Calculated properties

The (001) surface of MnNi2 [I41/amd] (16.2 Å film) was studied in DFT-r2SCAN, where its total magnetic moment per atom equals 1.65 μ_B/atom.
The (001) surface of Co4Ni [Immm] (6.1 Å film) was studied in GAM, where its total magnetic moment per atom equals 1.60 μ_B/atom.
Within DFT-PBEsol, the (10-10) surface of Co3Ni3Cu [P63/m] (11.3 Å film) is found to have a total magnetic moment per atom of 1.01 μ_B/atom.
Within r2SCANh, orthorhombic CsRbLiDyBr6 [Pmmm] is found to have a total magnetic moment per atom of 0.50 μ_B/atom.
A (100) slab of orthorhombic PdNi2 intermetallic [Immm] (6.5 Å slab) was studied in DFT (LDA), where its total magnetic moment per atom equals 0.58 μ_B/atom.
The (10-10) surface of Mo2CrRuN4 [P-3m1] (9.7 Å film) was studied in DFT-PBEsol (remark: doubtful), where its total magnetic moment per atom equals 0.03 μ_B/atom.
Within DFT-r2SCAN, YCo2Zn [R3m] is found to have a total magnetic moment per atom of 0.71 μ_B/atom.
Within DFT-PBEsol, rhombohedral scandium vanadium oxide (ScVO3) [R-3] is found to have a total magnetic moment per atom of 0.40 μ_B/atom.
PdFePt5 [Cm] was studied in DFT-PBEsol, where its total magnetic moment per atom equals 0.63 μ_B/atom.
Within DFT-PBEsol, a (100) slab of tetragonal CoPtCu intermetallic [I4mm] (4.0 Å slab) is found to have a total magnetic moment per atom of 0.75 μ_B/atom.
The (001) surface of VCr2Pt8 [Immm] (17.3 Å film) was studied in vdW-DF2, where its total magnetic moment per atom equals 0.49 μ_B/atom.
A sheet of rhombohedral lithium hexachloroiridate(IV) [R-3] (1 ML) was studied in DFT-r2SCAN, where its total magnetic moment per atom equals 0.11 μ_B/atom.
Within DFT-HSE06, a (110) film of Cs2CrF6 (about 13 Å thick, with Br for the outermost F) is found to have a total magnetic moment per atom of 0.27 μ_B/atom.
Within DFT-r2SCAN, a (110) slab of cubic WMn2Al intermetallic [Fm-3m] (4.1 Å slab) is found to have a total magnetic moment per atom of 1.20 μ_B/atom.
Within DFT-HSE06, a (100) film of yttrium nickel antimonide (YNi2Sb2) (thickness: approx. 9 Å, indexing: ordered cell, substitution: Fe for outermost Ni) is found to have a total magnetic moment per atom of 0.33 μ_B/atom.
A (110) slab of cubic TiTaMnIr intermetallic [F-43m] (6.5 Å slab) was studied in DFT-r2SCAN (remark: doubtful), where its total magnetic moment per atom equals 0.36 μ_B/atom.
A sheet of tetragonal iron copper oxide (FeCuO) [P4/nmm] (2 monolayers) was studied in MVS (remark: not the ground state), where its total magnetic moment per atom equals 1.33 μ_B/atom.
Within DFT (LDA), cubic hafnium vanadium nitride (Hf3VN4) [Pm-3m] (remark: not the ground state) is found to have a total magnetic moment per atom of 0.20 μ_B/atom.
A sheet of monoclinic niobium iron sulfide (NbFeS5) [P21/m] (1 ML) was studied in DFT-HSE06 (remark: doubtful: the cells may be in different spin or electronic states, so their differences needn't come from the stated change), where its total magnetic moment per atom equals 0.20 μ_B/atom.
tetragonal Cs2MoOF5(100) surface [I4mm] (9.7 Å slab) was studied in DFT-r2SCAN, where its total magnetic moment per atom equals 0.11 μ_B/atom.
A (100) slab of tetragonal RhPt2Zn intermetallic [I4/mmm] (5.8 Å slab) was studied in WC, where its total magnetic moment per atom equals 0.00 μ_B/atom.
Within DFT-HSE06, the (010) surface of Na2Li2NpO5 [Cm] (9.0 Å film) is found to have a total magnetic moment per atom of 0.10 μ_B/atom.
Within HISS, the (100) surface of TiVO4 [Pmma] (5.7 Å film) is found to have a total magnetic moment per atom of 0.17 μ_B/atom.
A (001) film of Ti3Ni intermetallic (≈8 Å thick, Ni → Pt substitution at the outermost Ni sites) was studied in DFT-PBEsol, where its total magnetic moment per atom equals 0.04 μ_B/atom.
Within DFT-HSE06, trigonal titanium copper fluoride (TiCu2F8) [P-3m1] is found to have a total magnetic moment per atom of 0.18 μ_B/atom.
O3-sodium cobalt oxide(11-20) surface [R-3m] (4.3 Å slab) was studied in DFT-PBEsol, where its total magnetic moment per atom equals 0.42 μ_B/atom.
A (11-20) slab of hexagonal zirconium vanadium carbide (Zr2VC) [P63/mmc] (4.8 Å slab) was studied in DFT-r2SCAN (remark: doubtful), where its total magnetic moment per atom equals 0.06 μ_B/atom.
Within HISS, a (110) film of BaCaZn (about 11 Å thick, with Eu for the outermost Ba) is found to have a total magnetic moment per atom of 1.25 μ_B/atom.
A (100) slab of monoclinic Ir8Rh2Co intermetallic [C2/m] (13.2 Å slab) was studied in DFT-r2SCAN, where its total magnetic moment per atom equals 0.28 μ_B/atom.
Within r2SCAN+D3(BJ), tetragonal molybdenum aluminum sulfide (Mo4AlS8) [I-4m2] is found to have a total magnetic moment per atom of 0.08 μ_B/atom.
monoclinic Mn3FeCo10 intermetallic [Pm] was studied in DFT-PBEsol, where its total magnetic moment per atom equals 1.08 μ_B/atom.
The (100) surface of MnFeAl [P4/nmm] (4.2 Å film) was studied in DFT-PBEsol, where its total magnetic moment per atom equals 1.61 μ_B/atom.